* clean gold (111) surface, reaction N2H4 → NH2* + NH2* (dissociative adsorption), 1.16 nm² cell: r²SCAN+rVV10 transition-state Bader charge of the reacting Au atom 0.16 e